DFT results

Within DFT (r2SCAN), Ga at the Σ17 (410)[001] symmetric tilt grain boundary in fcc Cu (one solute atom per 0.79 nm²) (remark: not checked against measurements) is found to have a solute energy at the fracture surface, left in place after cleavage, relative to substitutional solution in bulk Cu (negative = segregates) of -0.47 eV.